Calculated properties

## Mo$_7$Ag (P4/mmm, tetragonal), neutral V$_{\mathrm{Mo}}$ defect (site 3 of 3), 32-atom cell
DFT-r2SCAN results
average outward relaxation of the first-neighbor shell around the defect: -0.001 Å
largest host-atom relaxation distance: 0.056 Å

## Ta2FeIr2NiZn2 (P-4m2), neutral Zn-on-Ta antisite, 32-atom cell
DFT-PBEsol results
average outward relaxation of the first-neighbor shell around the defect: -0.026 Å
largest host-atom relaxation distance: 0.062 Å

## K2TeBr4I2 (C2/m), neutral I-on-Te antisite, 36-atom cell
DFT-r2SCAN results
average outward relaxation of the first-neighbor shell around the defect: 0.101 Å
largest host-atom relaxation distance: 0.367 Å

## LaB$_2$C (R$\bar{3}$m, rhombohedral), neutral B$_{\mathrm{C}}$ defect, 48-atom cell
DFT-r2SCAN results
average outward relaxation of the first-neighbor shell around the defect: 0.100 Å
largest host-atom relaxation distance: 0.100 Å

## full-Heusler LiIrGa$_2$, neutral Ga$_{\mathrm{Li}}$ defect, 32-atom cell
DFT-r2SCAN results
average outward relaxation of the first-neighbor shell around the defect: 0.070 Å
largest host-atom relaxation distance: 0.317 Å

## Pb$_2$SnSeTe$_2$ (P1, triclinic), neutral Pb$_{\mathrm{Sn}}$ defect (next to 1 Se and 5 Te), 24-atom cell
DFT-PBEsol results
average outward relaxation of the first-neighbor shell around the defect: 0.049 Å
largest host-atom relaxation distance: 0.103 Å

## Ca$_3$PdGa$_3$Ge$_2$ (P31m, trigonal), neutral Ge$_{\mathrm{Pd}}$ defect, 54-atom cell
DFT-r2SCAN results
average outward relaxation of the first-neighbor shell around the defect: 0.122 Å
largest host-atom relaxation distance: 0.167 Å

## In3AlP3As (Cm), neutral In vacancy (site 2 of 2), 32-atom cell
DFT-r2SCAN results
remark: doubtful: the cell, or its vacuum, may be too small for this result
average outward relaxation of the first-neighbor shell around the defect: 0.290 Å
largest host-atom relaxation distance: 0.877 Å

## Nb4VC2N3 (P3m1), neutral Nb vacancy (site 4 of 4), 40-atom cell
DFT-r2SCAN results
average outward relaxation of the first-neighbor shell around the defect: 0.111 Å
largest host-atom relaxation distance: 0.143 Å

## Pb$_4$SnS$_4$Se (C2/m, monoclinic), neutral V$_{\mathrm{Pb}}$ defect (next to 6 S), 30-atom cell
DFT-r2SCAN results
average outward relaxation of the first-neighbor shell around the defect: 0.163 Å
largest host-atom relaxation distance: 0.274 Å

## MnCu$_4$ZnAl$_2$ (P4/mmm, tetragonal), neutral Zn$_{\mathrm{Cu}}$ defect, 32-atom cell
DFT-PBEsol results
average outward relaxation of the first-neighbor shell around the defect: 0.020 Å
largest host-atom relaxation distance: 0.060 Å

## Fe$_3$Co (I4/mmm, tetragonal), neutral V$_{\mathrm{Co}}$ defect, 32-atom cell
DFT-r2SCAN results
average outward relaxation of the first-neighbor shell around the defect: -0.070 Å
largest host-atom relaxation distance: 0.072 Å

## IrCu7 (Fm-3m), neutral Ir vacancy, 32-atom cell
DFT-r2SCAN results
average outward relaxation of the first-neighbor shell around the defect: -0.045 Å
largest host-atom relaxation distance: 0.045 Å

## In$_2$Ga$_2$Al$_3$N$_7$ (Cm, monoclinic), neutral Al$_{\mathrm{In}}$ defect (site 1 of 2), 28-atom cell
DFT-HSE06 results
average outward relaxation of the first-neighbor shell around the defect: -0.201 Å
largest host-atom relaxation distance: 0.211 Å

## CeNiAs (P-6m2), neutral Ce vacancy, 24-atom cell
DFT-PBEsol results
average outward relaxation of the first-neighbor shell around the defect: -0.003 Å
largest host-atom relaxation distance: 0.053 Å

## CdAt2 (R-3m), neutral Cd vacancy (site 1 of 2), 24-atom cell
r2SCAN+D3(BJ) results
average outward relaxation of the first-neighbor shell around the defect: -0.002 Å
largest host-atom relaxation distance: 0.039 Å